First-principles data

Compound & Symmetry & System & Functional & Remark & Result \\
\hline
Zn$_{2}$Al$_{3}$GaSe$_{8}$ & R$\bar{3}$m & - & r²SCAN & - & hole mass (harmonic mean over directions) 0.523 m_e; shear modulus (Hill average) 37.31 GPa; Young's modulus (Hill average) 96.12 GPa; highest zone-centre vibration of the computed cell 371.7 cm⁻¹; energy of mixing from ZnGa2Se4 and ZnAl2Se4 in the Fd-3m structure 0.662 meV/atom; Poisson's ratio (Hill average) 0.288 \\
SnGeO3 & R-3 & - & r²SCAN & doubtful: differences from other cells or methods may come from unequal k-meshes, smearings or other settings & hole mass (harmonic mean over directions) 0.502 m_e \\
LiHf2N3 & C2/m & - & r²SCAN & doubtful & hole mass (harmonic mean over directions) 0.770 m_e \\
K$_{2}$MgZrS$_{4}$ & P2/m & - & GGA-PBEsol & - & hole mass (harmonic mean over directions) 0.631 m_e; shear modulus (Hill average) 29.96 GPa; Young's modulus (Hill average) 74.93 GPa; Poisson's ratio (Hill average) 0.251; longitudinal speed of sound in a polycrystal 5.506 km/s; transverse speed of sound in a polycrystal 3.176 km/s \\
Sb$_{2}$OS$_{2}$ (antimony oxysulfide) & Cmc2$_{1}$ & - & WC & doubtful: it relaxed to a cell whose proportions differ from the given one's by over 8% & hole mass (harmonic mean over directions) 0.372 m_e; shear modulus (Hill average) 22.02 GPa; Young's modulus (Hill average) 58.02 GPa; Poisson's ratio (Hill average) 0.318; longitudinal speed of sound in a polycrystal 4.001 km/s \\
K$_{2}$MgZrSe$_{3}$S & Pm & - & MVS & doubtful & hole mass (harmonic mean over directions) 0.603 m_e \\
Pb$_{2}$GeBr$_{6}$ & P$\bar{3}$1m & 2D form, 1 monolayer & r2SCAN+rVV10 & - & hole mass (harmonic mean over directions) 3.466 m_e \\
Ga$_{2}$Al$_{3}$PSb$_{2}$As$_{2}$ & C2 & - & TASK & - & hole mass (harmonic mean over directions) 0.249 m_e \\
GaAl$_{3}$As$_{2}$SbP & Pm & - & GGA-PBEsol & doubtful & hole mass (harmonic mean over directions) 0.345 m_e \\
Fr3Ag3Sb2 & R-3m & - & r2SCAN+SOC & - & hole mass (harmonic mean over directions) 0.760 m_e \\
HgZn$_{3}$Te$_{4}$ & Pmm2 & - & WC & - & hole mass (harmonic mean over directions) 0.133 m_e \\
InSbTe$_{3}$ & Pnma & - & r2SCAN+D3(BJ) & - & hole mass (harmonic mean over directions) 0.429 m_e \\